1. Mg₃(BO₃)F₃ [P6₃/m, #176]: r2SCAN shifted to the HSE06 gap onset of direct absorption at 1 per μm 8.36 eV, calculated onset above band gap 0.77 eV, onset of direct absorption at 10 per μm 9.05 eV, direct absorption at 589 nm 0.00 per μm, efficiency of an ideal solar cell 0.5 μm thick by direct absorption 0.0 %